Computed values

Compound	Symmetry	System	Functional	Remark	Formation energy [eV]
magnesium zinc oxide (MgZn2O3)	Pmn21	Vac_Mg^×, 48 atoms per supercell, pure elements as reference	PBEsol	-	8.19
strontium bismuth aluminum oxide (SrBi2Al2O7)	R32	Vac_O^× (2-fold site), 48 atoms per supercell, pure elements as reference	SOGGA	doubtful: it includes the strain energy of another functional's geometry	5.56
scandium indium nitride (Sc5In3N8)	Fmm2	Vac_Sc^× (site 4 of 4), 32 atoms per supercell, pure elements as reference	PBEsol	doubtful	9.24
Mo-Sn compound MoSn5	I4/mcm	Vac_Mo^×, Mo-rich limit, 24-atom supercell	HSE06	doubtful: it includes the strain energy of another functional's geometry	1.57